Calculated properties

compound, space group, case, method, thermoelectric power from the band structure alone for 10¹⁹ electrons/cm³ at 600 K [uV/K], transport effective mass at an electron density of 10¹⁹ cm⁻³ and 600 K [m_e], n-type complexity factor Nv*K* at 600 K and n = 10¹⁹ cm⁻³, maximum n-type power factor at 600 K (τ = 10 fs) [μW/(cm K²)], maximum n-type power factor along the best axis at 600 K (τ = 10 fs) [μW/(cm K²)], n-type power factor anisotropy at 600 K (best-axis peak over worst-axis value at the same doping)
wurtz-stannite Ag2CdSnS4, -, "temperature: 600, bands: hse06, doping: 19", "Boltzmann transport at a constant relaxation time (r2SCAN's bands fitted to HSE06's, with spin-orbit coupling)", -178, 0.21, 0.8, 4.5, 4.7, 1.1
As2TeSe2, C2/m, "temperature: 600, bands: hse06, doping: 19", "Boltzmann transport at a constant relaxation time (r2SCAN's bands fitted to HSE06's, with spin-orbit coupling)", -288, 0.22, 3.0, 15.5, 48.1, 3.2